First-principles data

compound  symmetry  system  method  E_f [eV]
ZnLaSi  I-4m2, no. 119  neutral La self-interstitial, 30-atom cell, from the pure elements  PET-OMAD-S (machine-learned potential)  1.45
Cd3Pb4S5Te2  P1, no. 1  neutral Pb vacancy (site 2 of 4), 28-atom cell, from the pure elements  PBEsol  1.69